Calculated properties

Mg₅SSeTe₃ (#160) (+1.6% uniaxial strain along [0001]) was studied in evGW0@r2SCAN, where its theoretical Eg^dir equals 3.134 eV.
Ag₂InBS₄ (#82) (on the lattice of Ag2GaBS4) was studied in GGA-PBEsol, where its theoretical Eg^dir equals 1.535 eV.